Calculated properties

1. HfO2 in Pca2_1, N-F pair (N_O–F_O), charge -1, spin 1/2, on the O site with 3 Hf at a mean 2.10 Å and the O site with 4 Hf at a mean 2.18 Å, about C1 symmetry, nucleus: Hf with 7 O at 2.04 to 2.24 Å, 3.37 Å from the atom with the most spin: HSE06 (remark: hardly checked against measurements for such a metal; this charge is never the stable one; the electron may be partly the host's own; the orbital term is left out, and may be large; the isotropic part lacks core polarization) smallest-magnitude principal value of the ¹⁷⁷Hf hyperfine tensor 30.7 MHz, hafnium-177 hyperfine interaction tensor eigenvalue with the middle absolute value 32.9 MHz, ¹⁷⁷Hf HFC principal value Aii (greatest in magnitude) 34.0 MHz